Simulation summary

[r2SCAN with semicore states] amorphous InGaZnO₄ cooled from the melt at 3 K/ps, 24 In atoms, pristine structure from quench run 4 (remark: such values missed their lab check, which had only other elements; a learned potential made the glass): mean size of the quadrupole coupling C_Q of ¹¹⁵In (over all) = 230 MHz, mean size of the quadrupole coupling C_Q of ¹¹⁵In (over the 4 bonded to 5 O) = 267 MHz, mean size of the quadrupole coupling C_Q of ¹¹⁵In (over the 20 bonded to 6 O) = 222 MHz
[LAK on r2SCAN geometries] amorphous oxide with a metal composition of In:Ga:Zn = 4:1:1, 48 In atoms, pristine structure from quench run 1 (remark: such values missed their lab check, which had only other elements; a learned potential made the glass): mean size of the quadrupole coupling C_Q of ¹¹⁵In (over all) = 193 MHz, mean size of the quadrupole coupling C_Q of ¹¹⁵In (over the 3 bonded to 4 O) = 195 MHz, mean size of the quadrupole coupling C_Q of ¹¹⁵In (over the 24 bonded to 5 O) = 197 MHz, mean size of the quadrupole coupling C_Q of ¹¹⁵In (over the 21 bonded to 6 O) = 188 MHz
[r2SCAN] amorphous oxide with a metal composition of In:Ga:Zn = 1:1:2, 18 In atoms, pristine structure from quench run 1 (remark: such values missed their lab check, which had only other elements; a learned potential made the glass): mean size of the quadrupole coupling C_Q of ¹¹⁵In (over all) = 201 MHz, mean size of the quadrupole coupling C_Q of ¹¹⁵In (over the 5 bonded to 5 O) = 206 MHz, mean size of the quadrupole coupling C_Q of ¹¹⁵In (over the 11 bonded to 6 O) = 180 MHz
[LAK on r2SCAN geometries] indium zinc oxide (amorphous, 2 In per 1 Zn), 48 In atoms, pristine structure from quench run 1 (remark: such values missed their lab check, which had only other elements; a learned potential made the glass): mean size of the quadrupole coupling C_Q of ¹¹⁵In (over all) = 219 MHz, mean size of the quadrupole coupling C_Q of ¹¹⁵In (over the 3 bonded to 4 O) = 270 MHz, mean size of the quadrupole coupling C_Q of ¹¹⁵In (over the 19 bonded to 5 O) = 243 MHz, mean size of the quadrupole coupling C_Q of ¹¹⁵In (over the 26 bonded to 6 O) = 196 MHz